Calculated properties

| formula | space group | case | theory | remark | highest-frequency Γ mode without LO–TO splitting [cm-1] |
|---|---|---|---|---|---|
| RbNa2P | Pmmn | - | PET-OMat-S (machine-learned potential) | without LO-TO splitting | 216 |
| ZnRh₇ | Fm3̄m, #225 | - | hybrid DFT (HSE06) | without LO-TO splitting | 258 |
| ordered In₀.₈Al₀.₂As₀.₆Sb₀.₄ | Imm2, #44 | - | MACE-MPA-0 (machine-learned potential) | without LO-TO splitting | 293 |
| CsAsO2 | P3121 | - | DFT (PBEsol) | without LO-TO splitting | 793 |
| Zr₃PtNiMnAl₃ | P6̄, #174 | - | DFT (PBEsol) | without LO-TO splitting | 316 |
| Ti₂Se₃ | P2₁/m, #11 | - | MACE-MPA-0 (machine-learned potential) | without LO-TO splitting | 265 |
| CsAu | Pm-3m | at 4 GPa | DFT (PBEsol) | without LO-TO splitting | 84 |
| NaCu2LaSb2 | P-3m1 | - | PET-OMAD-S (machine-learned potential) | without LO-TO splitting | 193 |
| Hf₂V | C2/m, #12 | - | PET-OMat-S (machine-learned potential) | without LO-TO splitting | 214 |
| C₄₈H₂₀Cl₄ | P1̄, #2 | 2 GPa | r2SCAN+D3(BJ) | without LO-TO splitting | 3304 |
| Fe2CoAlC | P4/mmm | - | DFT-LDA | doubtful; without LO-TO splitting | 749 |
| CdSnBi₂ | Pmmn, #59 | - | MACE-MPA-0 (machine-learned potential) | without LO-TO splitting | 94 |